We ran PBE+D3(BJ) on Bi substituting for Te in Pt2S2SeTe [Pm] (1 in 8) and found that its substitution energy is 0.04 eV.

We ran WC on N substituting for C (NC) in Ta₂GaC MAX phase (1 of 8 replaced) (remark: doubtful: it includes the strain energy of another functional's geometry) and found that its substitution energy is -0.82 eV.

We ran PET-OMAD-S (machine-learned potential) on Al substituting for C (AlC) (site 1 of 3) in C₃GeSi₆ [#8] (1 of 9 replaced) and found that its substitution energy is 1.24 eV.

When As substituting for Te (AsTe) (next to 6 Ge) in Sc₂Ge₂Te₅ [#164] (1 of 20 replaced) is calculated with rev-vdW-DF2, the substitution energy is 0.48 eV.

When Fe substituting for Co (FeCo) (site 1 of 2) in cobalt nickel silicide (Co₃NiSi₈) [#47] (1 of 6 replaced) is calculated with SevenNet-l3i5 (machine-learned potential), the substitution energy is -0.02 eV.

When Bi substituting for Mn (BiMn) in MnS (manganese sulfide) [#119] (1 of 16 replaced) is calculated with r²SCAN, the substitution energy is 3.44 eV.

We ran PBE+D3(BJ) on Ge substituting for Sb in BiSbSeTe2 [R3m] (1 in 7) and found that its substitution energy is 0.41 eV.

When Te substituting for I (TeI) in Th₂SbO₂I [#99] (1 of 4 replaced) is calculated with PBEsol (remark: doubtful), the substitution energy is 0.20 eV.

When In substituting for Ag (InAg) in gamma-CuTi-type ZrAg (1 of 16 replaced) is calculated with MACE-MPA-0 (machine-learned potential) (remark: doubtful: it relaxed to a cell whose proportions differ from the given one's by over 8%), the substitution energy is 0.11 eV.

We ran PBE on As substituting for Se (AsSe) (next to 3 Hf) in HfZrSe₂Te₂ [#156] (1 of 8 replaced) (remark: doubtful: it includes the strain energy of another functional's geometry) and found that its substitution energy is 1.65 eV.

When Sn substituting for Ga (SnGa) (site 2 of 3) in Ga₃AsP₂ [#4] (1 of 12 replaced) is calculated with rSCAN (remark: doubtful: it includes the strain energy of another functional's geometry), the substitution energy is 1.79 eV.

When vanadium substituting for Al in CsCl-type ruthenium aluminide (1 of 16 replaced) is calculated with PET-OMat-S (machine-learned potential), the substitution energy is -0.10 eV.

When Mn substituting for Ti (MnTi) in C54-titanium disilicide (1 of 12 replaced) is calculated with PET-OMat-S (machine-learned potential), the substitution energy is 0.96 eV.

When V substituting for Ta in TaNbN2 [P-6m2] (1 in 9) is calculated with r2SCAN+SOC (remark: doubtful: it includes the strain energy of another functional's geometry), the substitution energy is 0.07 eV.

We ran r²SCAN on La substituting for Ba (site 2 of 3) in Ba3Si4 [P42/mnm] (1 in 12) and found that its substitution energy is -0.52 eV.

When Sn substituting for P (SnP) in LiZnPS₄ (lithium zinc thiophosphate) [#82] (1 of 5 replaced) is calculated with r²SCAN (remark: doubtful), the substitution energy is 1.50 eV.

When Fe substituting for Ni (next to 3 Au, 1 Cu, 6 Ni and 4 Sn) in Ni4AuCuSn2 [R-3m] (1 in 16) is calculated with PBEsol, the substitution energy is 0.74 eV.

We ran r2SCAN+rVV10 on Ta substituting for Sn (TaSn) in barium tin titanium oxide (Ba₂SnTiO₆) [#225] (1 of 4 replaced) (remark: doubtful: it includes the strain energy of another functional's geometry) and found that its substitution energy is -3.43 eV.

We ran r²SCAN on Fe substituting for In in zinc-blende InSb [F-43m] (1 in 16) (remark: doubtful) and found that its substitution energy is 1.67 eV.

When C substituting for N (CN) (site 2 of 2) in BN (boron nitride) [#187] (1 of 18 replaced) is calculated with r2SCAN+rVV10 (remark: doubtful: it includes the strain energy of another functional's geometry), the substitution energy is 4.46 eV.

We ran PBE on Cu substituting for Fe in Fe [I4/mmm] (1 in 32) and found that its substitution energy is 0.71 eV.

When In substituting for Pb (InPb) in PbSiC₂ [#115] (1 of 8 replaced) is calculated with PET-OMat-S (machine-learned potential), the substitution energy is -0.92 eV.

When Zr substituting for Hf (ZrHf) in Hf₂CN [#166] (1 of 14 replaced) is calculated with PBEsol, the substitution energy is 0.10 eV.

We ran SevenNet-l3i5 (machine-learned potential) on Te substituting for As (site 5 of 5) in Ga2Al4PAs5 [P3m1] (1 in 15) and found that its substitution energy is 0.17 eV.